Calculated properties

We ran SevenNet-l3i5 (machine-learned potential) on a neutral missing In atom (v<sub>In</sub>) (site 1 of 3) in monoclinic GaIn<sub>3</sub>As<sub>4</sub> (Pm, #6) (32-atom cell, from the pure elements) and found that its formation energy is 1.92 eV.
When a neutral missing Se atom (v<sub>Se</sub>) (4-fold site) in monoclinic KRbSe<sub>5</sub> (Cm, #8) (28-atom cell, from the pure elements) is calculated with HSE06 (remark: doubtful: it includes the strain energy of another functional's geometry), the formation energy is 1.36 eV.
We ran optB86b-vdW on neutral C at an interstitial site (C<sub>i</sub>) in orthorhombic Al<sub>3</sub>Zr<sub>2</sub>Hf<sub>2</sub> (Cmmm, #65) (28-atom cell, from the pure elements) (remark: doubtful: it includes the strain energy of another functional's geometry) and found that its formation energy is 1.07 eV.
When neutral antisite Se on the Mg sublattice (Se<sub>Mg</sub>) in rhombohedral MgSe<sub>2</sub> (R-3m, #166) (24-atom cell, Se-rich) is calculated with PBEsol+D3 (remark: doubtful: it includes the strain energy of another functional's geometry), the formation energy is 1.50 eV.
We ran HSE06 on a neutral missing Mo atom (v<sub>Mo</sub>) in orthorhombic MoSi<sub>3</sub>C<sub>4</sub> (Pmm2, #25) (32-atom cell, from the pure elements) (remark: doubtful: it includes the strain energy of another functional's geometry) and found that its formation energy is 2.45 eV.
When neutral F at an interstitial site (F<sub>i</sub>) in orthorhombic Hf<sub>2</sub>LaNaO<sub>6</sub> (Imm2, #44) (30-atom cell, from the pure elements) is calculated with r2SCAN+D3(BJ) (remark: doubtful: it includes the strain energy of another functional's geometry), the formation energy is -0.91 eV.
When neutral Ar at an interstitial site (Ar<sub>i</sub>) in monoclinic Pd<sub>8</sub>Pt<sub>4</sub>Ba (C2/m, #12) (26-atom cell, from the pure elements) is calculated with r2SCAN, the formation energy is 4.16 eV.
We ran r2SCAN on a neutral missing Pd atom (v<sub>Pd</sub>) (site 3 of 5) in tetragonal SnPd<sub>14</sub>Sb (P4/mmm, #123) (32-atom cell, from the pure elements) and found that its formation energy is 0.47 eV.
We ran optPBE-vdW on a neutral native As interstitial (As<sub>i</sub>) in orthorhombic Al<sub>4</sub>Ga<sub>4</sub>P<sub>5</sub>As<sub>3</sub> (Pmm2, #25) (32-atom cell, from the pure elements) (remark: doubtful: it includes the strain energy of another functional's geometry) and found that its formation energy is 3.76 eV.
When a neutral missing vanadium atom (Va<sub>V</sub>) (next to 5 C and 1 N) in tetragonal V<sub>2</sub>Ti<sub>4</sub>C<sub>3</sub>N<sub>3</sub> (P4mm, #99) (48-atom cell, from the pure elements) is calculated with TM (remark: doubtful: it includes the strain energy of another functional's geometry), the formation energy is 5.18 eV.
We ran PBEsol on neutral antisite Au on the Y sublattice (Au<sub>Y</sub>) in monoclinic AlAu<sub>6</sub>Y (C2/m, #12) (32-atom cell, from the pure elements) and found that its formation energy is 3.03 eV.
When neutral antisite Y on the Al sublattice (Y<sub>Al</sub>) (next to 5 Al, 2 Y and 3 Zn) in triclinic Al<sub>7</sub>Zn<sub>4</sub>Y<sub>3</sub> (P-1, #2) (28-atom cell, from the pure elements) is calculated with PBEsol, the formation energy is 1.48 eV.